DFT results

## PtSeTe (P-3m1), neutral Pt vacancy (next to 3 Se and 3 Te), 36-atom cell, from the pure elements
r²SCAN+D3(BJ) results
formation enthalpy: 2.25 eV

## ZrPd2Al5 (I4/mmm), (100) surface, 8.2 Å film
MACE-MPA-0 (machine-learned potential) results
surface formation energy: 1.52 J/m^2

## Ba2Zn4In3Sn (P-4m2), Au substituting for Zn (site 2 of 3), 1 in 16
WC results
DOS within ~0.4 eV of E$_{F}$: 0.420 states/eV per atom

## V$_{2}$CaO$_{6}$ (C2/m), Ti at the vanadium position, 1 of 6 replaced
r2SCAN meta-GGA results
calculated max. energy gap near E$_{F}$: 2.654 eV
calculated HOMO-LUMO gap: 0.581 eV